lanthanum titanium ruthenium oxide (La2TiRuO6) (P4/mmm) by DFT-LDA → average volume per atom 11.7 Å³/atom
ordered Hg0.5Cd0.5S0.5Te0.5 (P3m1) by Stillinger-Weber (force field) → G_VRH 21.06 GPa, Young's modulus (Voigt–Reuss–Hill average) 55.11 GPa, elastic tensor component C11 70.66 GPa, elastic tensor component C12 31.50 GPa, elastic tensor component C13 34.75 GPa, elastic tensor component C33 91.52 GPa